Calculated properties

| Formula | Theory | Result |
|---|---|---|
| trigonal MgCl₂ (0001)/cubic InAs (110) | r²SCAN+rVV10 | interface separation energy 0.150 J m-2; smallest cross-interface atomic separation 3.47 Å; interface dipole potential -0.0986 eV |
| W on Cd2SeTe(110) | DFT-r2SCAN | interfacial energy 2.01 J m-2 |